Computed values

[rev-vdW-DF2] NH3 on the bare rhenium (0001) surface, intact molecule, surface coverage 0.95 nm^-2 (remark: the same calculation in r2SCAN+rVV10 missed its lab check): adsorbate binding energy E_b (more negative = stronger binding) = -1.11 eV
[optB88-vdW//rev-vdW-DF2] reaction Ru(CH3)Cp(CO)2* + H* → RuCp(CO)2* + CH4* on Ru(0001) (remark: the same calculation in rev-vdW-DF2 missed its lab check; the path may rise further; only an estimate, as no saddle converged): E_TS − E_IS, with the reactants adsorbed separately as the initial state = 1.21 eV
[HSE06//r2SCAN+rVV10] α-quartz SiO2(0001) with 9.7 OH per nm² before adsorption, all in geminal Si(OH)2 pairs, after taking up 0.7 HCl per nm², reaction HCl(g) → HCl(surface, split or whole), simulation cell with a 1.44 nm² cross-section parallel to the surface (remark: not checked against measurements): mean energy change of the reaction on going from zero to this coverage = -0.17 eV
[r2SCAN on r2SCAN+rVV10 geometries] hydroxylated monoclinic ZrO2(-111) surface (4.5 bridging OH/nm²), O atom (in C2H3O2; bonded to C, and to Zr of the surface) of reacted acetic acid (split into C2H3O2 (on Zr) and H (on O)), surface coverage 0.75 nm⁻² (remark: other products may be lower): Bader atomic charge q(O) in the electronic ground state = -1.29 e, q_Bader(O) with the core hole (hole charge included) = -0.75 e, core-hole-induced increase in the adsorbate's Bader electron count (overestimates CT) = 0.21
[HSE06 on r2SCAN geometries] amorphous InGaZnO4 generated with a cooling rate of 270 K/ps, O atom (bonded to 2 In and 1 Ga; 2.52 Å from the defect) at an O vacancy holding one H (charge +1; as H on metal; the missing O was bonded to 2 In and 2 Ga; nearest metals Ga at 1.8 Å, In at 2.1 Å, Ga at 2.3 Å, In at 2.5 Å and In at 3.6 Å) (remark: such values missed their lab check; a learned potential made the glass): ¹⁷O quadrupolar coupling constant C_Q = 5.60 MHz
[GGA-PBEsol] rutile-structured TiO2 with Ti-site Sn substitution (1 in 8 f.u.), (101) film commensurately strained to IrO2, P-1 symmetry, axes in the ideal rutile setting (remark: not checked against measurements; for one orientation of the dopants): lattice constant a = 4.647 Å, b-axis length = 4.472 Å, unit-cell edge length c = 2.989 Å, V/Z = 31.05 Å³, largest absolute difference between a cell angle and 90° = 1.2 degrees
[RPBE//rev-vdW-DF2] loss of one Cl atom from adsorbed MoO2Cl2 to the Mo(110) surface, leaving MoO2Cl* and Cl*, at an oxygen precoverage of 6.2 atoms per nm², 1.12 nm² of surface per periodic cell (remark: the layer rearranges into a higher form than its reference, and a lower one may exist; an adsorbed state may be short-lived; it may split as it lands; no saddle, and the path may rise further; the top lies below the separated reactants or products): barrier along the proposed path, relative to the adsorbed reactant = -0.12 eV
[rev-vdW-DF2] CH3CHC adsorbed on Al/Co-terminated CoAl(110): d_min(C–Co), adsorbate C to surface Co = 1.77 Å, d_min(C–Al), adsorbate C to surface Al = 2.41 Å, longest C–C bond in the adsorbed species = 1.51 Å, C-H bond length of the adsorbed species = 1.10 Å